Computed values

perovskite modification of PbZrO3, stress-free, space group R3c; r2SCAN+rVV10 (remark: not checked against measurements); ECoN(Zr): 5.8; maximum displacement of zirconium atoms from their ideal sites: 0.22 Å; maximum displacement of oxygen atoms from their ideal sites: 0.29 Å
perovskite modification of CaZrO3, (001) film at 0% biaxial strain, space group Pnma; r2SCAN+rVV10 (remark: not checked against measurements); ECoN(Zr): 6; maximum displacement of zirconium atoms from their ideal sites: 0.00 Å; maximum displacement of oxygen atoms from their ideal sites: 0.65 Å
polar Pca2₁ orthorhombic ZrO2, clamped to the polar phase's (111) plane at -1% biaxial strain, in its own lowest orientation; r2SCAN+rVV10; ECN of Zr: 6.8; mean bond length of zirconium atoms: 2.140 Å; ECN of O: 3.4; mean bond length of oxygen atoms: 2.139 Å
polar orthorhombic (Pca21) ZrO2 with uncompensated vacancies on 1.56% of the O sites, (001) film at +2% biaxial strain, Zr32O63 cell; r2SCAN+rVV10; ECN of Zr: 6.5; mean bond length of zirconium atoms: 2.157 Å; ECN of O: 3.3; mean bond length of oxygen atoms: 2.157 Å